- monoclinic O16 Re2 W3 (space group C2), (001)-oriented surface: HSE06, as a correction to r²SCAN+U+rVV10 ionisation energy by HSE06 9.58 eV, electron affinity by HSE06 at the most stable face 5.94 eV
- triclinic F8 Ni1 Sn1 (space group P-1), (100)-oriented surface: HSE06, as a correction to r²SCAN+rVV10 ionisation energy by HSE06 12.16 eV, electron affinity by HSE06 8.76 eV